Simulation summary

formula & space group & system & theory & remark & result \\
\hline
FeSi-type RuSi & - & O on the Si site (O$_{Si}$), with the pure elements as reservoirs & HSE & an unsure finite-size correction; not checked against measurements & midgap formation energy 2.40 eV; favored charge state for the Fermi level at the gap center 0.00 e; formation energy at the VBM for charge state 0 2.40 eV \\
RuAl & Pm-3m & (3 2 -1)-oriented surface, unreconstructed, vicinal to (110) & LDA on rescaled PBEsol geometries & not checked against measurements & E$_{vac}$ − E$_F$ 4.9 eV \\